DFT results

| Crystal | Symmetry | Case | Method | Result |
|---|---|---|---|---|
| TiZnGa | - | film with its surfaces parallel to the (11-20) planes, ca. 8 Å thick, outermost gallium exchanged for lead | PBEsol | electron work function 4.32 eV |
| IrCu3 | R-3m, #166 | - | MACE-MPA-0 (machine-learned potential) | bulk modulus K 172 GPa |
| LiYI2Br2 | P2/m, #10 | - | DD-PBE0 | calculated Eg 4.23 eV |
| SrCa2Au | P4mm | (110) surface, 8.0 Å film | HSE06 | electron work function 2.70 eV |